formula; symmetry; case; functional; remark; result
Fe; Im-3m, cubic; bound vacancy–hydrogen pair, ferromagnetic, H next to 5 Fe; PBEsol on rescaled RPBE geometries; -; "Eb of interstitial H to the vacancy (no ZPE, Eb > 0 for attraction) 0.72 eV; Eb(H–vacancy) for interstitial H (positive = attractive, incl. RPBE ZPE) 0.82 eV"
Ta2N; P-31m, trigonal; hydrogen trapped by the tantalum vacancy, H next to 3 Ta and 1 N; r2SCAN; not checked against measurements; "Eb of interstitial H to the vacancy (no ZPE, Eb > 0 for attraction) 0.73 eV; interstitial H–vacancy binding energy including zero-point energy (positive = attractive) 0.65 eV"
Al2Cu; I4/mcm, tetragonal; hydrogen trapped by the aluminum vacancy, H next to 2 Al; RPBE on rescaled r2SCAN geometries; not checked against measurements; "Eb of interstitial H to the vacancy (no ZPE, Eb > 0 for attraction) 0.20 eV; H–vacancy binding energy (relative to interstitial H, positive for attraction, with r2SCAN ZPE correction) 0.19 eV"
Mo; Im-3m; H trapped at a vacancy, H next to 5 Mo; r2SCAN+rVV10 on rescaled r2SCAN geometries; -; "Eb of interstitial H to the vacancy (no ZPE, Eb > 0 for attraction) 1.07 eV; H–vacancy binding energy (relative to interstitial H, positive for attraction, with r2SCAN ZPE correction) 1.20 eV"
Ta2C; P-3m1, trigonal; hydrogen trapped by the tantalum vacancy, H next to 3 Ta; RPBE on rescaled r2SCAN geometries; not checked against measurements; "Eb of interstitial H to the vacancy (no ZPE, Eb > 0 for attraction) 0.77 eV; H–vacancy binding energy (relative to interstitial H, positive for attraction, with r2SCAN ZPE correction) 0.81 eV"
OsAl; Pm-3m; H trapped at a vacancy of Os, H next to 1 Os and 4 Al; PBEsol on rescaled r2SCAN geometries; not checked against measurements; "Eb of interstitial H to the vacancy (no ZPE, Eb > 0 for attraction) 0.80 eV; H–vacancy binding energy (relative to interstitial H, positive for attraction, with r2SCAN ZPE correction) 0.85 eV"
Pd2Si; P-62m; H trapped at a vacancy of Pd, the lowest of the inequivalent Pd sites, H next to 2 Pd; r2SCAN; not checked against measurements; "Eb of interstitial H to the vacancy (no ZPE, Eb > 0 for attraction) 0.37 eV; interstitial H–vacancy binding energy including zero-point energy (positive = attractive) 0.35 eV"
HfN; Fm-3m, cubic; hydrogen trapped by the hafnium vacancy, H next to 1 N; r2SCAN+rVV10 on rescaled r2SCAN geometries; not checked against measurements; "Eb of interstitial H to the vacancy (no ZPE, Eb > 0 for attraction) 0.26 eV; H–vacancy binding energy (relative to interstitial H, positive for attraction, with r2SCAN ZPE correction) 0.26 eV"